DFT results

When SnLi2N2 (space group P-3m1) (+1.5% uniaxial strain along [0001], other dimensions held) is calculated with GW (G₀W₀@LDA), the theoretical minimum direct energy gap is 3.204 eV.
When SrBaZr2O6 (space group P4/mmm) is calculated with PBE, the theoretical minimum direct energy gap is 3.502 eV.
We ran PBE on Ni2SrAs2 (space group P4/nmm) (remark: doubtful: it includes the strain energy of another functional's geometry) and found that its formation energy is -0.63 eV/atom.
We ran PBE on NbSTe (space group F-43m) and found that its D(E) averaged from about 0.4 eV below to about 0.4 eV above E_F is 0.693 states/eV per atom.
We ran PET-OMAD-S (machine-learned potential) on TiRb4Se4 (space group P-43m) and found that its average volume per atom is 35.4 Å3/atom.
When Sn3Sb (space group Pm) (on the lattice of Bi3Sb) is calculated with r²SCAN, the theoretical bandgap is 0.00 eV.
When ordered CdSe0.4Te0.6 (space group I-4m2) (+2.4% shear strain between [110] and [001]) is calculated with PBEsol, the theoretical bandgap is 0.41 eV. In the lab, unstrained CdSe0.4Te0.6 (alloy) shows a band gap of 1.32 eV (minimum of gap versus composition).
When VSiC2 (space group P-4m2) is calculated with rVV10 (remark: doubtful: it includes the strain energy of another functional's geometry), the formation energy is 0.14 eV/atom.